Simulation summary

AcZnPO in P4/nmm was studied in r2SCAN, where its pressure coefficient of the highest zone-center phonon frequency equals 3.91 cm⁻¹ per GPa, its mode Grüneisen parameter γi for the highest zone-centre optical mode equals 0.64, its dω/dP of the highest Raman-active mode equals 4.92 cm⁻¹ per GPa, its lowest Grüneisen coefficient of Brillouin-zone-centre vibrations with frequencies exceeding 50 cm⁻¹ equals 0.64, its bulk modulus under hydrostatic pressure equals 74 GPa and its highest Γ-point phonon frequency without LO–TO splitting equals 450 cm^-1. Au2 Ba1 in P6/mmm, No. 191 was studied in r2SCAN, where its pressure coefficient of the highest zone-center phonon frequency equals 3.53 cm⁻¹ per GPa, its mode Grüneisen parameter γi for the highest zone-centre optical mode equals 1.56, its dω/dP of the highest Raman-active mode equals 3.53 cm⁻¹ per GPa, its lowest Grüneisen coefficient of Brillouin-zone-centre vibrations with frequencies exceeding 50 cm⁻¹ equals 1.56, its bulk modulus under hydrostatic pressure equals 46 GPa and its highest Γ-point phonon frequency without LO–TO splitting equals 104 cm^-1. Within r2SCAN, Ge1 O4 Si1 in I-4, No. 82 is found to have a pressure coefficient of the highest zone-center phonon frequency of -8.61 cm⁻¹ per GPa, a mode Grüneisen parameter γi for the highest zone-centre optical mode of -0.23, a dω/dP of the highest Raman-active mode of -8.61 cm⁻¹ per GPa, a lowest Grüneisen coefficient of Brillouin-zone-centre vibrations with frequencies exceeding 50 cm⁻¹ of -0.23 and a bulk modulus under hydrostatic pressure of 27 GPa. Within r2SCAN, As1 Nb1 Ru1 in F-43m, No. 216 is found to have a pressure coefficient of the highest zone-center phonon frequency of 2.47 cm⁻¹ per GPa, a mode Grüneisen parameter γi for the highest zone-centre optical mode of 2.01, a dω/dP of the highest Raman-active mode of 2.47 cm⁻¹ per GPa, a lowest Grüneisen coefficient of Brillouin-zone-centre vibrations with frequencies exceeding 50 cm⁻¹ of 2.01, a bulk modulus under hydrostatic pressure of 198 GPa and a highest Γ-point phonon frequency without LO–TO splitting of 243 cm^-1.